First-principles data

r²SCAN+rVV10 run on a-Al2O3 slab with 7.2 surface OH per nm², bis(ethylcyclopentadienyl)ruthenium adsorbed on a full inhibitor layer of aniline (bound by aniline + OH* → C6H6N* + H2O; 4.5 per nm²), less one molecule per cell,, A = 1.11 nm² per cell (remark: crowded by its periodic images; one patch of a glass that a learned potential made; the slab has a lower form) finished: shortest distance from the molecule's Ru to an inhibitor's H = 3.11 Å, Δz of the precursor's Ru from the undisturbed layer's top heavy atom, positive above it = 2.9 Å, net charge of the adsorbed molecule by Bader charge analysis = 0.00 e
r²SCAN+rVV10 run on clean (100) surface of TiN, bis(cyclopentadienyl)ruthenium adsorbed on a full inhibitor layer of pyridine (bound by pyridine → C5H4N* + ½ H2; 4.5 per nm²), A = 1.78 nm² per cell finished: shortest distance from the molecule's Ru to an inhibitor's H = 3.05 Å, Δz of the precursor's Ru from the undisturbed layer's top heavy atom, positive above it = 3.1 Å, net charge of the adsorbed molecule by Bader charge analysis = 0.02 e